Simulation summary

tetragonal ordered W0.5Mo0.5S3 (#123) by PET-MAD-S 1.6 (machine-learned potential) => bulk modulus 111 GPa
ScBN2 (C2/m) by SevenNet-l3i5 (machine-learned potential) => volume 10 Å³/atom
monoclinic InSbSeTe2 (#12) by DFT-LDA => density of states within about 0.2 eV of the Fermi level 0.286 states/eV per atom
monoclinic InAg7O4 (#12) by DFT (PBE) => formation energy -0.2 eV/atom
orthorhombic Si4C3Ge (#25), at 4 GPa by MS2 => density of states within about 0.2 eV of the Fermi level 0.111 states/eV per atom
TiIrO4 (P21/c), -0.5% uniaxial strain along [001] by DFT (PBE) => volume 11 Å³/atom
Ti4Mo2BN (P-3m1) by LAK => density of states within about 0.2 eV of the Fermi level 1.048 states/eV per atom
SrCd2As2 (P-3m1) by LAK => theoretical band gap 1.2 eV
Zr2FeB2 (P4/mbm) by DFT (PBE) => net magnetic moment 0.1 μB/atom
monoclinic ordered Ge0.5Si0.5O2 (#5) by rigid-ion Morse (force field) (remark: doubtful) => volume 19 Å³/atom
PbSi3C4 (P3m1), +0.75% uniaxial strain along [11-20] by GFN1-xTB (tight binding) => theoretical smallest direct gap 2.410 eV
trigonal Sc2GeSb2Se7 (#164) by rev-vdW-DF2 => formation energy -0.8 eV/atom